spinel ZnSc2Se4 by r2SCAN+rVV10 => bulk modulus 71 GPa
rhombohedral KZn4P3 [R-3m], temperature: 300, doping: 20 by scattering in proportion to the density of states in r2SCAN => Seebeck coefficient with 10²⁰ electrons per cm³ at 300 K, with scattering in proportion to the density of states -186 μV/K, Seebeck coefficient with 10²⁰ holes per cm³ at 300 K, with scattering in proportion to the density of states 102 μV/K
orthorhombic Sc4Se3S [Cmmm] by r2SCAN meta-GGA => density 4.72 g/cm³, energy above competing phases 36 meV/atom, cohesive energy 5.22 eV/atom, states at Fermi level 0.50 per eV per atom
CrVO3 [R3c] by r2SCAN+U => volume 9.9 Å³ per atom
monoclinic CuGaO3 [C2/m] by r2SCAN+U => shear modulus 55 GPa, Young's modulus 140 GPa
tetragonal Sb2OTe2 [P4/nmm] by HSE06+D3 => formation energy -0.32 eV per atom
orthorhombic BaGeO3 by Boltzmann equation in r2SCAN => share of the lattice thermal conductivity that is tunnelling between modes at 300 K by the Boltzmann equation in r2SCAN 17.86 %, ratio of the best direction's lattice thermal conductivity to the worst's at 300 K by the Boltzmann equation in r2SCAN 1.82, lattice thermal conductivity in its worst direction at 300 K by the Boltzmann equation in r2SCAN 1.07 W/(m K), mean width of the phonons, as a share of their frequency, in r2SCAN at 300 K 4.3 %, mean lattice thermal conductivity at 300 K by the Boltzmann equation in r2SCAN 1.48 W/(m K)
monoclinic Ba6Y2Fe4O15 [P2/c] by r2SCAN+U => volume 16.5 Å³ per atom